DFT results

According to GGA-PBEsol, monoclinic Fe3Ni2 in C2/m (under biaxial strain of -1.2% in the (100) plane) has a theoretical bandgap of 0.0 eV.
According to PBE+D3(BJ), monoclinic Bi3SbSeTe5 in Pm has a mean atomic volume of 32 Å3/atom.